ThZrSb (P4/nmm, #129) by r²SCAN+rVV10 → net magnetization 0.0 Bohr magnetons per atom
SrAgP (P-6m2, #187) by HSE06 → heat of formation -0.8 eV/atom